According to PET-OMat-S (machine-learned potential), Sn3As2P in C2/m, no. 12 (remark: doubtful: it includes the strain energy of another functional's geometry) has an excess enthalpy over a mechanical mixture of C2/m SnP and C2/m SnAs of 0.544 meV atom⁻¹.